Computed values

Q: What does EAM (force field) give for PdPt [Pmmn, no. 59]?
A: The B0 is 265 GPa.

Q: What does optB88-vdW give for IrPd2 [Pnma, no. 62] (using the CoPd2 cell parameters)?
A: The N(E) within ~0.4 eV of EF is 1.325 states/eV per atom.

Task: estimate the PET-MAD-S 1.6 (machine-learned potential) result for Bi2LiNaTe4 [P2/m, no. 10].
Answer: volume per atom 31.5 Å^3/atom

Q: What does MS0 give for CsRbPdC2 [P3m1]?
A: The volume per atom is 28.7 Å^3/atom.

Task: estimate the r2SCAN result for Zr2MoGe6 [C222].
Answer: calculated bandgap energy 0.00 eV

Task: estimate the rev-vdW-DF2 result for AsS2 [P63/mmc, no. 194].
Answer: formation enthalpy 0.15 eV/atom

Q: What does MS-PBEl give for CoPdTi6 [Pm-3, no. 200]?
A: The volume per atom is 15.4 Å^3/atom.

Task: estimate the r²SCAN+D3(BJ) result for Al2Te3 (aluminum telluride) [I41md, no. 109].
Answer: volume per atom 34.6 Å^3/atom